Crystal	Symmetry	Case	measured	Theory	Remark	Result
monoclinic IrPtSi2	No. 11	under biaxial strain of +0.5% in the (010) plane	-	PBEsol	-	lattice constant a 5.448 Å; lattice constant b 3.533 Å; lattice constant c 6.064 Å; density 12.62 g/cm³; mean distance to the nearest neighbour 2.411 Å; shortest distance from Pt to its first shell of neighbours 2.447 Å
CsCu2Br3	Cmcm	-	-	PBEsol	-	energy of formation -0.9 eV/atom
hexagonal BiNbAs2Cl2	No. 187	-	-	rev-vdW-DF2	doubtful: it includes the strain energy of another functional's geometry	energy of formation -0.3 eV/atom
ordered MoSe0.5S1.5	-	isolated sheet, -2.4% uniaxial strain along the shortest lattice vector	-	PET-MAD-S 1.6 (machine-learned potential)	-	energy relative to the unstrained cell 6.685 meV/atom; uniaxial stress, positive in tension -3.050 N/m
rhombohedral AgFeO2	No. 166	-	-	PBEsol	-	density of states within about 0.2 eV of the Fermi level 0.849 states/eV per atom; mean Fermi velocity 1.219 10⁵ m/s; spin polarisation near the Fermi level -89.04 %; largest spin moment on one atom 1.054 μB
CoCu	P-3m1	-	-	MEAM (force field)	-	volume 11 Å³/atom
tetragonal ordered Hf0.5Zr0.5N	No. 123	-	-	PET-OMat-S (machine-learned potential)	without LO-TO splitting	top optical phonon 487 cm-1
orthorhombic ordered Mg0.75Zn0.25Te	No. 65	-	-	PBEsol	-	volume 25 Å³/atom
rhombohedral LiCo7O8	No. 166	-	-	PW91	-	largest spin moment on one atom 2.473 μB
cubic CdF2	-	at 3 GPa	CdF2 (Fm-3m) at ambient pressure: band gap = 8.0 eV (approximate value)	GW (G₀W₀@PBE)	-	theoretical band gap 5.7 eV
monoclinic Y2ScNbO7	No. 8	under biaxial strain of -2.4% in the (010) plane	-	PBE	-	volume 16 Å³/atom
MoO2	-	isolated sheet	-	PBEsol	-	lattice constant a 2.795 Å; mean distance to the nearest neighbour 2.021 Å; height between the outermost atoms 2.434 Å; shortest distance from O to its first shell of neighbours 2.021 Å; longest distance from O to its first shell of neighbours 2.021 Å
monoclinic ordered Cd0.25Hg0.75Se0.5Te0.5	No. 6	under biaxial strain of -1.2% in the (001) plane	-	PBEsol	-	volume 31 Å³/atom
hexagonal InB2As3	No. 187	at 4 GPa	-	LDA	-	density of states within about 0.4 eV of the Fermi level 0.290 states/eV per atom
trigonal Cd2HgZn3S6	No. 156	-	-	PBEsol	-	density 5.109 g/cm³; mean distance to the nearest neighbour 2.397 Å; lattice constant a 3.943 Å; lattice constant c 19.65 Å; mean distance from the S site to its 4 nearest neighbours 2.432 Å
ZrGeO4	I-4m2	-1.5% biaxial strain in the (110) plane	-	HSE06@PBE	-	theoretical band gap 4.7 eV